First-principles data

ScFeGa₂ in Pnma
functional: DFT (r2SCAN)
plasma frequency: 3.28 eV
rms Fermi velocity: 3.99 ×10⁵ m/s
resistivity times mean free path: 19.4 ×10⁻¹⁶ Ω m²
lowest plasma frequency: 2.55 eV
highest plasma frequency: 3.88 eV
resistivity times mean free path along best axis: 13.9 ×10⁻¹⁶ Ω m²

Ti5Ge3N in P63/mcm
functional: DFT (r2SCAN)
mean Bader charge (Ti): 1.32 e
mean Bader charge (Ge): -1.62 e
mean Bader charge (N): -1.75 e